Simulation summary

## cassiterite (SnO2), Sn-site Pd (PdSn), charge -1, spin 1/2, about C2h symmetry, nucleus: Pd with 6 O at 2.03 to 2.19 Å, part of the defect and with the most spin
PBEsol on HSE06 geometries results
remark: transition-metal guests' couplings missed their lab check; the orbital term is left out, and may be large
anisotropic hyperfine parameter b for ¹⁰⁵Pd (A∥ = a + 2b): -33.2 MHz

## GaN, Ga-site Pd (PdGa), charge 0, spin 3/2, about C3v symmetry, nucleus: Pd with 4 N at 2.09 Å, part of the defect and with the most spin
HSE results
remark: transition-metal guests' couplings missed their lab check; the orbital term is left out, and may be large
anisotropic hyperfine parameter b for ¹⁰⁵Pd (A∥ = a + 2b): 0.22 MHz

## C (Fd-3m), Pd on C's site, charge -1, spin 3/2, about Td symmetry, nucleus: Pd with 12 C at 1.87 to 2.58 Å, part of the defect and with the most spin
r2SCAN on HSE06 geometries results
remark: transition-metal guests' couplings missed their lab check; the orbital term is left out, and may be large
anisotropic hyperfine parameter b for ¹⁰⁵Pd (A∥ = a + 2b): 0.00 MHz